1. polar orthorhombic (Pca21) ZrO2 with Sn on 3.12% of the cation sites and uncompensated vacancies on 3.12% of the O sites, stress-free, one quasi-random Zr31SnO62 cell, uniform polarization reversal with the polar and spacer layers swapping roles: DFT (PBEsol) (remark: the same calculation in r2SCAN+rVV10 missed its lab check; real films switch at far lower fields) theoretical intrinsic coercivity from the steepest slope of the polarization-reversal path, forward 8.5 MV/cm, backward intrinsic coercive field (maximum-slope estimate from the switching path) 8.3 MV/cm
2. wurtzite AlN with 8.33% Zn and 8.33% Si on the cation sublattice, σ = 0, Al$_{40}$Zn$_4$Si$_4$N$_{48}$ SQS (one configuration), homogeneous P reversal, wurtzite → h-BN-like → inverted wurtzite: r2SCAN meta-GGA (remark: the same calculation in r2SCAN+rVV10 missed its lab check; real films switch at far lower fields) theoretical intrinsic coercivity from the steepest slope of the polarization-reversal path, forward 35.5 MV/cm, backward intrinsic coercive field (maximum-slope estimate from the switching path) 35.7 MV/cm
3. wurtzite Al$_{0.83}$Sc$_{0.17}$N with 16.7% Y on the cation sublattice, σ = 0, Al$_{32}$Sc$_8$Y$_8$N$_{48}$ SQS (one configuration), homogeneous P reversal, wurtzite → h-BN-like → inverted wurtzite: DFT-LDA (remark: the same calculation in r2SCAN+rVV10 missed its lab check; real films switch at far lower fields) theoretical intrinsic coercivity from the steepest slope of the polarization-reversal path, forward 14.1 MV/cm, backward intrinsic coercive field (maximum-slope estimate from the switching path) 16.3 MV/cm
4. wurtzite AlN with 16.7% La on the cation sublattice, σ = 0, Al$_{40}$La$_8$N$_{48}$ SQS (one configuration), homogeneous P reversal, wurtzite → h-BN-like → inverted wurtzite: r2SCAN meta-GGA (remark: the same calculation in r2SCAN+rVV10 missed its lab check; real films switch at far lower fields) theoretical intrinsic coercivity from the steepest slope of the polarization-reversal path, forward 41.8 MV/cm, backward intrinsic coercive field (maximum-slope estimate from the switching path) 36.9 MV/cm